First-principles data

compound  case  functional  remark  result
α-cristobalite SiO$_2$(101) with 4.9 Q3 silanols (single Si-OH) per nm²  reaction O-H* + Si(nPr)(OMe)3 → O-Si(nPr)(OMe)2* + MeOH (first ligand exchange), surface cell area 1.63 nm²  transition-state theory on ωB97M-V//r2SCAN+rVV10  r2SCAN+rVV10 missed its lab check on barriers; a higher saddle may lie on the way  lg(k/s⁻¹), adsorbed state → TS, at 100 °C -0.8; lg(k/s⁻¹), adsorbed state → TS, at 200 °C 1.9; lg(k/s⁻¹), adsorbed state → TS, at 300 °C 3.7; lg(k/s⁻¹), adsorbed state → TS, at 400 °C 4.9
Si(001)-(2×1):H surface, apart from the reacting sites  reaction GeCl4(g) → GeCl3* + Cl* (dissociative adsorption) at the two atoms of one dimer (bare Si and bare Si), surface cell area 2.36 nm²  transition-state theory on r2SCAN+rVV10  this method missed its lab check on barriers  lg(k/s⁻¹), adsorbed state → TS, at 800 °C 11.3; lg(k/s⁻¹), adsorbed state → TS, at 1000 °C 11.4
Si$_{0.5}$Ge$_{0.5}$(100)-2×1 with one Cl saturating the dangling bond of each dimer atom  etch step (*Ge)SiCl3 + *Ge-Cl → *Ge-*Ge + SiCl4(g), where the two that stay were already bonded before the step (SiCl4 leaving, with a neighbour's Cl; once the site has reacted with 2 HCl), Si site with initial Si-Cl bond lengths of 2.03, 2.03 and 2.04 Å and Si-Ge of 2.43 Å, cleavage of the 2.43 Å bond, 1.22 nm² surface cell  transition-state theory on HSE06-D3(BJ)//r2SCAN+rVV10  r2SCAN+rVV10 missed its lab check on barriers; includes the strain of a crowded layer; one random arrangement of the alloy  log10(k/s⁻¹) for barrier crossing at 25 °C -7.6; log10(k/s⁻¹) for barrier crossing at 250 °C 1.3; log10(k/s⁻¹) for barrier crossing at 600 °C 6.0